First-principles data

| Compound | Functional | Remark | ε(0) |
|---|---|---|---|
| a-Si0.69Mg0.23B0.08O1.603N0.084 | r²SCAN | a learned potential made the glass | 5.425 |
| amorphous Si91Al9 oxynitride with 9% N | r²SCAN | a learned potential made the glass | 4.378 |